HISS gives the point defect Al_Ag^{×} (site 3 of 4) in Ag4Al7 in P1, no. 1 (33-atom cell) a mean density of states in a window of roughly ±0.4 eV centred on E_F of 0.255 states/eV per atom.
r2SCAN gives the point defect Sc_Mg^{×} in Mg2ScAu4Al in R-3m, no. 166 (32-atom cell) a mean density of states in a window of roughly ±0.4 eV centred on E_F of 0.357 states/eV per atom.
r2SCAN gives HfRh6Sb in P4/mmm, no. 123 an a-axis lattice constant of 5.543 Å and a lattice parameter c of 3.923 Å.
PBEsol predicts that Sc3Pd2Ni in P-3m1 has a cell volume per atom of 17 Å³ per atom.
HSE06 gives LaPt2Au2 in Immm, no. 71 a formation energy per atom of -0.6 eV/atom.
HSE06 gives the (0001) surface plane of Ni3AuBi8 in R-3, no. 148 (3.7 Å film) (remark: doubtful: it includes the strain energy of another functional's geometry) a surface energy σ of 0.4 J/m².
HSE06 gives the point defect P_Nb^{×} (site 5 of 5) in Nb8AsP7 in P1, no. 1 (32-atom cell) a calculated gap between the highest occupied and lowest unoccupied levels of 0.000 eV.
HSE06 gives the (11-20) surface of BaNbRhO6 in P312 (10.5 Å film) a calculated band-gap energy of 1.9 eV.
rVV10 gives the point defect Br_Se in skippenite (Bi2Se2Te) in R-3m, no. 166 (1 in 14) (remark: doubtful) a ΔE_sub of -0.5 eV.
HSE06 gives the (001) surface plane of ZrIr2Si in Cmcm, no. 63 (13.8 Å film) a WF of 4.4 eV.
HISS predicts that Zr2AuAg in I4/mmm has a mean density of states in a window of roughly ±0.4 eV centred on E_F of 0.878 states/eV per atom.
LDA predicts that the point defect Cd_In (site 1 of 2) in In2Al4N3P3 in P1, no. 1 (1 in 4) (remark: doubtful: it includes the strain energy of another functional's geometry) has a ΔE_sub of -0.1 eV.
r2SCAN predicts that the point defect Ru_Ir^{×} (site 2 of 2) in Sc4RuIr3 in I4/mmm, no. 139 (32-atom cell) has a mean density of states in a window of roughly ±0.4 eV centred on E_F of 0.327 states/eV per atom.
r2SCAN predicts that Pt4Zn3Ga in Fmmm, no. 69 has a mean density of states in a window of roughly ±0.4 eV centred on E_F of 0.202 states/eV per atom.
PET-OMat-S (machine-learned potential) gives Ir2PtCo3 in P4/mmm, no. 123 an elastic stiffness c44 of 160.5 GPa, a Poisson's ratio (Voigt–Reuss–Hill average) of 0.151, a longitudinal wave speed c_L in a polycrystal of 4.399 km s⁻¹, a transverse wave speed c_T in a polycrystalline solid of 2.820 km s⁻¹ and a θ_D from the mean sound velocity of 393.8 K.
LDA predicts that Ge3SiC4 in Cm, no. 8 (remark: doubtful: it includes the strain energy of another functional's geometry) has a formation energy per atom of 0.7 eV/atom.
HSE06 predicts that a neutral Ag vacancy in RbAg3Te2 in P-3m1 (36-atom cell) has a mean radial shift ⟨Δr⟩ of the defect's first neighbours (negative if inward) of -0.492 Å and a maximum atomic displacement in the host lattice of 0.927 Å.
HISS gives YPd3Au4 in C2/m, no. 12 a mean density of states in a window of roughly ±0.4 eV centred on E_F of 0.336 states/eV per atom.
PET-OMAD-S (machine-learned potential) gives Ta2RuCN2 in Pm, no. 6 a cell volume per atom of 11 Å³ per atom.
r2SCAN gives NaF3 in R-3m, no. 166 a cell volume per atom of 15 Å³ per atom.
SOGGA gives the point defect Y_Sr^{×} in SrLaY2Co in P4/mmm, no. 123 (30-atom cell, from the pure elements) (remark: doubtful: it includes the strain energy of another functional's geometry) a ΔE_f of 0.2 eV.
HSE06 predicts that a (001) film of NiGaO3 (about 9 Å thick ({0001} on the underlying hexagonal axes), with Sc for the outermost Ga) has a max. atomic spin moment m_s of 1.654 Bohr magnetons.
r2SCAN+D3(BJ) gives InGaSSe in Cm, no. 8 a formation energy per atom of -0.7 eV/atom.
PBEsol+D3(BJ) predicts that the point defect Sb_Sn in Au4Sn3 in I-43d, no. 220 (1 in 12) has a mean density of states in a window of roughly ±0.4 eV centred on E_F of 0.368 states/eV per atom.